DFT results

Calculations on rhombohedral Ga3B4P7 in R3m, rhombohedral with PBEsol yield a bulk modulus of 116 GPa.

With PET-OMat-S (machine-learned potential), we obtain for cubic HfZrMoIr in F-43m, cubic a bulk modulus of 184 GPa.

With MACE-MPA-0 (machine-learned potential), we obtain for Al3GaGeSb2Te in Cm a bulk modulus of 51 GPa.

With PET-OMat-S+D3(BJ) (machine-learned potential), we obtain for cubic LiTiRuBi in F-43m, cubic a bulk modulus of 134 GPa.

With HSE06, we obtain for tetragonal BaSr2Cd in I4/mmm, tetragonal a bulk modulus of 14 GPa.

With PBEsol, we obtain for orthorhombic Pb2SiS4 in Ama2, orthorhombic a bulk modulus of 37 GPa.

Calculations on orthorhombic TaW3Mo4 in Pmmm, orthorhombic with HSE12s yield a bulk modulus of 301 GPa.

Calculations on CoAl2 in Fm-3m with r2SCAN yield a bulk modulus of 127 GPa.

Calculations on Ca2AgPt3 in R-3m with HSE06 yield a bulk modulus of 116 GPa.

With PET-OMAD-S (machine-learned potential), we obtain for behierite (BTaO4) a bulk modulus of 280 GPa.

Calculations on NbPt2 in Cmcm with SevenNet-0 (machine-learned potential) yield a bulk modulus of 191 GPa.

Calculations on tetragonal La3AuN3 in P4/mmm, tetragonal with PBEsol yield a bulk modulus of 130 GPa.